At the HSE06-D3(BJ)//r2SCAN+rVV10 with a CCSD(T) cluster correction level, the etch step (*O)3Si(CH3) + HF(g) → (*O)3SiF + CH4(g) (HF replacing CH3) on (101) surface of α-cristobalite SiO2 with a single-silanol density of 4.9 nm⁻² (1.63 nm² cell) (remark: not checked against measurements) shows a binding energy of the reactant to the surface (negative if bound) of -0.58 eV, a ΔE (separated reactants → separated products) of -1.40 eV, a reaction energy from separated reactants to adsorbed products of -1.49 eV and an energy required to desorb the volatile reaction product of 0.09 eV. According to r2SCAN+rVV10, the reaction GeH3CH3(g) → GeH2CH3* + H* (dissociative adsorption) at the two atoms of one dimer (bare Si and bare Si) on clean Si(001)-2x1 (2.36 nm² cell) (remark: not checked against measurements) has a binding energy before reaction (negative if bound) of -0.63 eV and a product energy referenced to the separated reactants of -2.49 eV.